First-principles data

Q: What does HSE give for w-GaN:Dy with Dy at 8.33% of cation sites (stress-free, one quasi-random Ga44Dy4N48 cell) (remark: this method missed its lab check; 4f levels left out)?
A: The calculated VBM–CBM gap (counting any defect levels) is 3.15 eV.

Q: What does optB88-vdW//r2SCAN+rVV10 give for the reaction Mo(CO)6 → Mo(CO)6* (between the inhibitors) at a full inhibitor layer of butylamine (bound by BuNH2 → C4H10N* + ½ H2; 5.9 per nm²), less one molecule per cell, on bare Mo(110) surface (1.54 nm² cell) (remark: not checked against measurements)?
A: The reaction energy to the adsorbed products, relative to the separated reactants is -2.60 eV.

Q: What does PBEsol + Boltzmann transport with a constant relaxation time give for tetragonal CaZn$_{11}$ (I4$_{1}$/amd) (r2SCAN structure) (remark: the same calculation in r2SCAN missed its lab check on Hall coefficients for a constant mean free path; the mean Hall coefficient's sign depends on the scattering that is assumed)?
A: The low-field ordinary Hall constant at 295 K for a field applied along the a direction (positive if hole-like) is -1.94 ×10⁻¹⁰ m³/C, the normal Hall coefficient at 295 K in a weak magnetic field parallel to c (negative for n-type conduction) is -0.091 ×10⁻¹⁰ m³/C and the ordinary Hall effect (OHE) coefficient averaged over orientations at 295 K (weak field, negative for electrons) is -1.32 ×10⁻¹⁰ m³/C.

Q: What does r2SCAN+rVV10 give for the 180° wall between polar domains on the (21-30) plane of wurtzite Zn$_{0.667}$Mg$_{0.333}$O (an IDB* with a kink every 2½ cells, whose step moves those kinks, one random arrangement of 216 sites)?
A: The mean Zn bond length inside a domain is 1.971 Å, the mean Mg bond length inside a domain is 1.960 Å, the l$_{av}$(Zn), domain wall is 1.971 Å and the l$_{av}$(Mg), domain wall is 1.958 Å.

Task: estimate the DD-r2SCAN + one-dimensional multiphonon theory with HSE06 coupling result for substitutional Au on the Hf site (Au$_{Hf}$) in monoclinic HfO$_{2}$ (P2$_{1}$/c) (net spin 1 μB at charge 0 and 0 μB at charge -1) (remark: one charge is never the lowest (negative U); the host also self-traps holes; from an extrapolated curve; such values missed their lab check badly, and real capture can be far faster).
Answer: direct non-radiative multiphonon capture cross-section for holes at room temperature, defect initially in charge state -1 8e-15 cm²

Task: estimate the PBE0-D3(BJ)//ωB97X-D3(BJ) result for dissociative ionization of gaseous TiCl by electron impact to form Ti⁺ + Cl + 2 e⁻ (remark: not checked against measurements).
Answer: 0 K thermochemical limit for the reaction 11.12 eV

Q: What does LAK give for FeB-type YPt (Pnma) (r2SCAN structure, axes b < c < a)?
A: The specific Sharvin conductance, (001) plane is 0.363 ×10¹⁵ S/m², the specific Sharvin conductance, (100) plane is 0.489 ×10¹⁵ S/m², the specific Sharvin conductance, (010) plane is 0.517 ×10¹⁵ S/m², the specific Sharvin conductance, (110) plane is 0.508 ×10¹⁵ S/m², the specific Sharvin conductance, (101) plane is 0.416 ×10¹⁵ S/m² and the specific Sharvin conductance, (011) plane is 0.448 ×10¹⁵ S/m².

Task: estimate the transition-state theory on r2SCAN+rVV10 result for one H2O molecule in amorphous SiO$_{2}$ with one OH group per six Si atoms (Si$_{36}$O$_{75}$H$_{6}$ model) (at one cell's bottleneck, in a ring of 7 Si and 7 O atoms, centred 2.25 Å from the nearest atom of the undisturbed glass, closest contact H to O 1.62 Å) (remark: not checked against measurements; the glass is a bond-switching model; may hold only below about 10^1 Pa; a lower path may be missing; uncertain by an order of magnitude or more; a real film may be far more permeable).
Answer: decadic logarithm of the gas permeability coefficient in mol·m⁻¹·s⁻¹·Pa⁻¹ for that cell at infinite dilution and 25 °C -23.2

Task: estimate the transition-state theory on optB88-vdW//r2SCAN+rVV10 result for the reaction Si-H* + Hf(NMe2)4 → Si-NMe2* + HfH(NMe2)3 (Hf(NMe2)4 = tetrakis(dimethylamido)hafnium) at a full inhibitor layer of butylphosphonic acid (bound by BuPO3H2 + H* → PC4H10O3* + H2; 5.1 per nm²), less one molecule per cell, on Si(100)-(2×1), with one H on each dimer atom (1.18 nm² cell, gas at 10 Pa) (remark: not checked against measurements; a structure isn't fully relaxed; a surface atom is drawn up, over an unknown barrier; from a constrained structure, not a true saddle; other bonds change too; the final products' energy is unknown; with estimated vibrations).
Answer: log10 of net reaction events per site per second at 150 °C, disregarding competing reactions -43.6, log10 of net reaction events per site per second at 250 °C, disregarding competing reactions -36.4 and log10 of net reaction events per site per second at 350 °C, disregarding competing reactions -31.6

Q: What does ωB97X-D3(BJ) give for the gas-phase oxidative addition Ru(tmm)(CO)2 + HI → RuH(tmm)I(CO)2 (tmm: trimethylenemethane)?
A: The ΔS‡ (298 K, 1 bar, singlet path, vs. separated reactants) is -140.1 J/(mol K) and the ZPVE term in the enthalpy barrier for the singlet channel with respect to infinitely separated reactants is 2.6 kJ mol⁻¹.

Task: estimate the ωB97M-V//ωB97X-D3(BJ) result for the gas-phase dissociation SeH(iPr)⁻ (in loosely held pieces) → Se(iPr)⁻ + H (remark: not checked against measurements; the ion is at best metastable).
Answer: dissociation energy at 0 K 1.12 eV

Task: estimate the r2SCAN on r2SCAN+rVV10 geometries result for an unsupported 6-cation-layer ZrO$_{2}$ (101) slab cleaved from the tetragonal P42/nmc phase (indexed on a 3.6 × 3.6 × 5.2 Å cell, bare, doped with 1 Ge for Zr per 45 Å² cell, dopants in the middle layers) (remark: not checked against measurements).
Answer: energy to incorporate germanium from rutile-structured GeO$_{2}$ while expelling monoclinic ZrO$_{2}$ 0.250 eV per Ge and vacuum-level step change abs(ΔE$_{vac}$(doped) − ΔE$_{vac}$(undoped)) 0.03 eV